Calculated properties

A self-trapped electron in MgCd3S4 in P-43m was studied in r2SCAN+rVV10 (remark: no self-trapped carrier was found), where its energy gain of the trapped state over the delocalized state equals 0.00 eV.